Simulation summary

PBEsol gives In4TaHf in P4/mmm an E_f of 0.0 eV atom⁻¹.

r2SCAN+rVV10 predicts that TiKF2Cl2 in P4/mmm has a density of states within about 0.2 eV of the Fermi energy of 0.354 states/eV per atom, a spin polarization near EF of 100 % and a highest spin magnetic moment among all atomic sites of 0.903 μ_B.

HSE06 predicts that ZnSiO3 in P-1 has a computed minimum direct energy gap of 5.117 eV, a Hill shear modulus of 31.41 GPa, an E_VRH of 83.23 GPa, a polycrystalline Poisson's ratio ν (Hill average) of 0.325, a longitudinal acoustic velocity (polycrystalline average) of 5.705 km/s and a transverse acoustic velocity vT in polycrystalline form of 2.905 km/s.

r2SCANh gives Cs2BaMnBr6 in P-3m1 a computed band gap of 4.3 eV.

r²SCAN gives Ti3Ta4 in P6/mmm (on the lattice of Ta4V3) a mean nearest-neighbor separation of 2.602 Å and a ⟨d⟩ from the Ti site to its 4 NNs of 2.485 Å.

PBEsol gives ZnIrBa2O6 in Fm-3m (remark: not the ground state) a volume of 13 Å³/atom.

PBEsol predicts that InSr2NaI4Br2 in P1 has an E_f of -1.6 eV atom⁻¹.

r2SCAN+D3(BJ) gives As2SSe2 in C2/m an E_f of -0.1 eV atom⁻¹.